Computed values

According to DFT (r2SCAN), the (110) Lu3HfPt4Sn4 surface (space group P-43m) has a surface formation energy of 1.43 J/m².

According to DFT (r2SCAN), the (21-30) wurtzite lanthanum mononitride surface has a surface formation energy of 0.85 J/m².

According to DFT (r2SCAN), the (01-11) TaNb2Mo3 surface (space group P-3m1) has a surface formation energy of 3.08 J/m².

At the r2SCAN+rVV10 level, the (210) Sb2O2ClF surface (space group Pc) shows a surface formation energy of 0.22 J/m².

According to DFT (r2SCAN), the (102) surface of Cu2AuGa8 (space group P4/mmm) has a surface formation energy of 0.82 J/m².

According to r2SCAN+rVV10, the (001) Ta2W3GeSi9 surface (space group I4mm) has a surface formation energy of 2.06 J/m².

According to DFT (r2SCAN), the (11-20) ordered Ta0.75Nb0.25N surface (space group P-6m2) has a surface formation energy of 3.25 J/m².

According to r2SCAN+rVV10, the (211) surface of Sn3As3P (space group I213) (remark: may be polar) has a surface formation energy of 0.77 J/m².